In3Ga5P7As [Cm], neutral In monovacancy (site 2 of 3), simulation box of 32 atoms by hybrid DFT (HSE06) => calculated largest E_g near the Fermi energy 1.390 eV, calculated E_LUMO − E_HOMO 0.000 eV
Ba2IrO3 [Immm], (001) surface, 13.3 Å film by DFT (r2SCAN) => workfunction 1.5 eV